{"formula": "tetragonal InGaAl₂N₄", "sg": "P4̄2m", "case": "nitrogen-site silicon, 1/16 substitution", "xc": "r²SCAN+D4", "M_tot per cell [Bohr magnetons]": 1, "largest local magnetic moment (spin contribution) [Bohr magnetons]": 0.164}
{"formula": "monoclinic Sc₂TaNbO₈", "sg": "P2", "case": "scandium-site cadmium (site 1 of 2), 1/4 substitution", "xc": "GGA-PBE", "M_tot per cell [Bohr magnetons]": 1, "largest local magnetic moment (spin contribution) [Bohr magnetons]": 0.200}
{"formula": "tetragonal CaF₂", "sg": "I4/mmm", "case": "neutral fluorine vacancy defect, +1.5% biaxial strain in the (001) plane, 24-atom supercell", "xc": "GGA-PBEsol", "M_tot per cell [Bohr magnetons]": 1, "largest local magnetic moment (spin contribution) [Bohr magnetons]": 0.043}
{"formula": "Al5PAs3Sb", "sg": "R3m", "case": "Sn substituting for As (site 1 of 3), 1 in 12", "xc": "GGA-PBEsol", "remark": "doubtful", "M_tot per cell [Bohr magnetons]": 0.104, "largest local magnetic moment (spin contribution) [Bohr magnetons]": 0.012}
{"formula": "monoclinic TaNbO₅", "sg": "Pm", "case": "neutral tantalum vacancy defect, cell size N_atoms = 28", "xc": "vdW-DF-C09", "remark": "doubtful: the moment doesn't fit the electron count, so bands are partly filled on this k-mesh", "M_tot per cell [Bohr magnetons]": 4.556, "largest local magnetic moment (spin contribution) [Bohr magnetons]": 1.098}
{"formula": "tetragonal HfZr₃O₈", "sg": "I4̄2m", "case": "oxygen-site nitrogen (next to 1 Hf and 1 Zr), 1/16 substitution", "xc": "HSE06@PBE", "remark": "doubtful", "M_tot per cell [Bohr magnetons]": 1}
{"formula": "BaSi6N8O", "sg": "Cm", "case": "V substituting for Si (next to 3 N and 1 O), 1 in 12", "xc": "DFT-LDA", "M_tot per cell [Bohr magnetons]": 1, "largest local magnetic moment (spin contribution) [Bohr magnetons]": 0.868}
{"formula": "jadeite (NaAlSi₂O₆)", "case": "neutral aluminum vacancy defect, cell size N_atoms = 40", "xc": "PBEsol+D3(BJ)", "M_tot per cell [Bohr magnetons]": 3, "largest local magnetic moment (spin contribution) [Bohr magnetons]": 0.522}
{"formula": "orthorhombic Pb₂HfSnO₆", "sg": "Amm2", "case": "oxygen-site nitrogen (site 5 of 5), x_N = 16.7%", "xc": "WC", "M_tot per cell [Bohr magnetons]": 1, "largest local magnetic moment (spin contribution) [Bohr magnetons]": 0.265}
{"formula": "zinc-blende BP", "case": "neutral boron self-interstitial, cell size N_atoms = 54", "xc": "r²SCAN", "remark": "doubtful", "M_tot per cell [Bohr magnetons]": 0.259, "largest local magnetic moment (spin contribution) [Bohr magnetons]": 0.029}
{"formula": "Si2GeO6", "sg": "C2", "case": "Al substituting for Ge, 1 in 4", "xc": "GGA-PBE", "M_tot per cell [Bohr magnetons]": 1, "largest local magnetic moment (spin contribution) [Bohr magnetons]": 0.132}
{"formula": "rhombohedral MgCd₂ZnO₄", "sg": "R3m", "case": "neutral cadmium vacancy defect (site 2 of 2), cell size N_atoms = 32", "xc": "GGA-PBEsol", "remark": "doubtful: the moment doesn't fit the electron count, so bands are partly filled on this k-mesh", "M_tot per cell [Bohr magnetons]": 1.858, "largest local magnetic moment (spin contribution) [Bohr magnetons]": 0.330}
{"formula": "rhombohedral AlBN₂", "sg": "R3m", "case": "neutral nitrogen vacancy defect (next to 1 Al and 3 B), cell size N_atoms = 28", "xc": "GGA-PBEsol", "remark": "doubtful", "M_tot per cell [Bohr magnetons]": 0.489, "largest local magnetic moment (spin contribution) [Bohr magnetons]": 0.021}
{"formula": "monoclinic NaBiTi₂O₆", "sg": "C2/m", "case": "oxygen-site fluorine (3-fold site), 1/18 substitution", "xc": "r²SCAN", "M_tot per cell [Bohr magnetons]": 1, "largest local magnetic moment (spin contribution) [Bohr magnetons]": 0.117}
{"formula": "orthorhombic CsLi₂Cl₃", "sg": "Cmcm", "case": "lithium-site zinc, 1/8 substitution", "xc": "revPBE", "M_tot per cell [Bohr magnetons]": 1, "largest local magnetic moment (spin contribution) [Bohr magnetons]": 0.582}
{"formula": "ferroelectric orthorhombic HfO₂", "case": "oxygen-site phosphorus (3-fold site), 1/16 substitution", "xc": "PBE+rVV10L", "M_tot per cell [Bohr magnetons]": 0.998, "largest local magnetic moment (spin contribution) [Bohr magnetons]": 0.317}
{"formula": "delafossite LaCuO₂", "sg": "R3̄m", "case": "neutral lanthanum vacancy defect, cell size N_atoms = 32", "xc": "GGA-PBEsol", "M_tot per cell [Bohr magnetons]": 2.999, "largest local magnetic moment (spin contribution) [Bohr magnetons]": 0.202}
{"formula": "tetragonal GeSi₅N₈", "sg": "I4̄", "case": "neutral nitrogen vacancy defect (next to 1 Ge and 2 Si), cell size N_atoms = 28", "xc": "WC", "M_tot per cell [Bohr magnetons]": 1, "largest local magnetic moment (spin contribution) [Bohr magnetons]": 0.329}
{"formula": "Hf3Ge3N8", "sg": "Imm2", "case": "C substituting for N (next to 2 Ge and 2 Hf), 12.5% C", "xc": "GGA-PBE", "M_tot per cell [Bohr magnetons]": 0.978, "largest local magnetic moment (spin contribution) [Bohr magnetons]": 0.273}
{"formula": "behierite (BTaO₄)", "case": "boron-site cadmium, 1/6 substitution", "xc": "DFT-LDA", "M_tot per cell [Bohr magnetons]": 0.935, "largest local magnetic moment (spin contribution) [Bohr magnetons]": 0.144}
{"formula": "KCd4P3", "sg": "R-3m", "case": "neutral P-on-Cd antisite (3-fold site), under -3% of biaxial strain in the (0001) plane, 32-atom cell", "xc": "r²SCAN+D3(BJ)", "remark": "doubtful: the moment doesn't fit the electron count, so bands are partly filled on this k-mesh", "M_tot per cell [Bohr magnetons]": 0.631, "largest local magnetic moment (spin contribution) [Bohr magnetons]": 0.115}
{"formula": "CdCl₂", "case": "cadmium-site antimony in a sheet, x_Sb = 14.3%", "xc": "GGA-PBEsol", "M_tot per cell [Bohr magnetons]": 1, "largest local magnetic moment (spin contribution) [Bohr magnetons]": 0.345}
{"formula": "rhombohedral B₄C", "sg": "R3̄m", "case": "neutral boron vacancy defect (next to 5 B and 1 C), cell size N_atoms = 60", "xc": "GGA-PBEsol", "M_tot per cell [Bohr magnetons]": 1, "largest local magnetic moment (spin contribution) [Bohr magnetons]": 0.081}
{"formula": "monoclinic InAlN₂", "sg": "Cm", "case": "nitrogen-site silicon (next to 3 Al and 1 In), (101̄0) biaxial strain ε∥ = +1% (ordered-cell indexing), 1 of 16 sublattice sites", "xc": "r²SCAN", "M_tot per cell [Bohr magnetons]": 1, "largest local magnetic moment (spin contribution) [Bohr magnetons]": 0.180}